Simulation summary

MgCdSSe (space group P3m1) (-0.5% biaxial strain in the (0001) plane) was studied in DD-PBE0, where its computed minimum direct band gap equals 2.557 eV.
tetragonal NiPd₂CoFe₂ (space group P4mm, No. 99) was studied in DFT (PBEsol), where its mean density of states in a window of roughly ±0.2 eV centred on EF equals 0.968 states/eV per atom, its spin polarisation in the vicinity of the Fermi level equals -67.35 %, its Hill shear modulus equals 93.64 GPa, its Young's modulus (Voigt–Reuss–Hill average) equals 244.2 GPa, its C11 equals 379.1 GPa and its C12 equals 76.29 GPa.